{"compound": "SrIr2SnSb", "space_group": "P4/nmm", "system": "(100) surface plane, 8.8 Å film", "method": "r2SCAN+SOC", "remark": "doubtful: it includes the strain energy of another functional's geometry", "surface energy [J/m2]": 0.93}